Calculated properties

With r²SCAN, we obtain for AlH7Ra2 (space group C2/c) a mean Bader basin volume (Ra) of 31.1 Å³, a mean Bader basin volume (Al) of 4.5 Å³ and a mean Bader basin volume (H) of 12.4 Å³.

With r²SCAN, we obtain for ScZr5Al2 (space group Pbam) a mean Bader basin volume (Sc) of 13.1 Å³, a mean Bader basin volume (Zr) of 20.6 Å³ and a mean Bader basin volume (Al) of 25.7 Å³.

Calculations on ClHSTl2 (space group P2_1/m) with r2SCAN+rVV10 yield a mean Bader basin volume (Tl) of 29.4 Å³, a mean Bader basin volume (H) of 6.0 Å³, a mean Bader basin volume (S) of 27.9 Å³ and a mean Bader basin volume (Cl) of 30.9 Å³.

Calculations on Co3Fe5 (space group P4/mmm) with r²SCAN yield a mean Bader basin volume (Fe) of 11.2 Å³ and a mean Bader basin volume (Co) of 11.9 Å³.

With r²SCAN, we obtain for As4Mg3Pd7 (space group C2/m) a mean Bader basin volume (Mg) of 6.0 Å³, a mean Bader basin volume (Pd) of 19.7 Å³ and a mean Bader basin volume (As) of 19.2 Å³.

Calculations on Ag3F6I2Nb (space group C2/m) with r²SCAN yield a mean Bader basin volume (Ag) of 23.5 Å³, a mean Bader basin volume (Nb) of 8.5 Å³, a mean Bader basin volume (I) of 39.8 Å³ and a mean Bader basin volume (F) of 15.7 Å³.

With r²SCAN, we obtain for LiBeP (space group P4/nmm) a mean Bader basin volume (Li) of 3.6 Å³, a mean Bader basin volume (Be) of 2.2 Å³ and a mean Bader basin volume (P) of 33.3 Å³.

Calculations on Mo2VW5 (space group I4/mmm) with r²SCAN yield a mean Bader basin volume (V) of 10.2 Å³, a mean Bader basin volume (W) of 16.8 Å³ and a mean Bader basin volume (Mo) of 14.9 Å³.

Calculations on Y3MgRh2 (space group Ibam) with r²SCAN yield a mean Bader basin volume (Y) of 18.4 Å³, a mean Bader basin volume (Mg) of 12.7 Å³ and a mean Bader basin volume (Rh) of 41.3 Å³.

With r2SCAN+U, we obtain for MnO6SeSr (space group P312) a mean Bader basin volume (Sr) of 17.4 Å³, a mean Bader basin volume (Mn) of 6.7 Å³, a mean Bader basin volume (Se) of 6.2 Å³ and a mean Bader basin volume (O) of 13.8 Å³.

With r2SCAN+rVV10, we obtain for C4I2O4Ru (space group C2/c) a mean Bader basin volume (Ru) of 13.8 Å³, a mean Bader basin volume (C) of 9.8 Å³, a mean Bader basin volume (O) of 20.0 Å³ and a mean Bader basin volume (I) of 48.7 Å³.

Calculations on CuRh3Y2 (space group R-3m) with r²SCAN yield a mean Bader basin volume (Y) of 14.7 Å³, a mean Bader basin volume (Rh) of 20.0 Å³ and a mean Bader basin volume (Cu) of 13.9 Å³.